Computed values

Compound	Space group	Method	Remark	Result
LiBr (110)/Ca2SnO4 (101) stack	-	r²SCAN+rVV10	-	work of separation per unit area 0.868 J/m^2; shortest distance across the interface 1.88 Å; interface dipole (ID) 1.14 eV
GaF3 (10-14)/LaSb5O12 (10-14) stack	-	r²SCAN+rVV10	-	work of separation per unit area 0.888 J/m^2; shortest distance across the interface 1.81 Å; interface dipole (ID) 2.05 eV
SnSe2/GeS heterobilayer	-	r²SCAN+rVV10	-	interlayer adhesion energy 16.1 meV/Å^2; vertical distance between the layers 3.29 Å; interfacial dipole shift 0.126 eV
hexagonal BN (0001)/BP (111)B heterojunction	-	r²SCAN+rVV10 with HSE06 band edges	-	VBM of BN relative to BP -0.969 eV; CBM of BN relative to BP 2.60 eV
Al (111)/YGa2 (11-20) stack, fit 2	-	r²SCAN+rVV10	-	work of separation per unit area 1.97 J/m^2; shortest distance across the interface 2.64 Å; work function of Al minus that of YGa2 -0.290 eV
interface between Pd (001) and baddeleyite-type HfO2 (001)	-	r²SCAN+rVV10 with HSE06 band edges	-	E_c − E_F at the interface 2.27 eV
NaCl (100)/Ba2OTe (001) stack	-	r²SCAN+rVV10	-	work of separation per unit area 0.258 J/m^2; shortest distance across the interface 3.27 Å; interface dipole (ID) -0.196 eV
HfPd3In2	P4/mmm	DFT (r2SCAN)	-	magnetic moment per atom 0.00 μ_B/atom
CaO (100)/SiC2N4 (100) heterojunction	-	r²SCAN+rVV10 with HSE06 band edges	-	VBM of CaO relative to SiC2N4 -0.413 eV; CBM of CaO relative to SiC2N4 -0.664 eV
LiF (100)/SrS2 (112) stack	-	r²SCAN+rVV10	-	work of separation per unit area 0.499 J/m^2; shortest distance across the interface 2.38 Å; interface dipole (ID) -1.06 eV
δ-NbN (100)/FePd (001) stack	-	r²SCAN+rVV10	-	work of separation per unit area 2.56 J/m^2; shortest distance across the interface 2.12 Å; work function of NbN minus that of FePd -1.23 eV
PbTiO3–KSb0.5Ta0.5O3 heterointerface on Ba0.5Pb0.5TiO3(001)	-	a dielectric-dependent hybrid+SOC	this method failed a lab check: barrier for electrons	CBM of KSb0.5Ta0.5O3 relative to PbTiO3 1.15 eV